Crystal, Space group, Method, Y 4d orbital occupancy per atom, "Yttrium 4d band centre (filled states only, Fermi level at zero) [eV]", Ag 4d orbital occupancy per atom, "Silver 4d band centre (filled states only, Fermi level at zero) [eV]", Au 5d orbital occupancy per atom, "Gold 5d band centre (filled states only, Fermi level at zero) [eV]"
Y3AgAu2Zn2In, Amm2, DFT-r2SCAN, 2.3, -2.31, 9.8, -5.31, 9.5, -5.22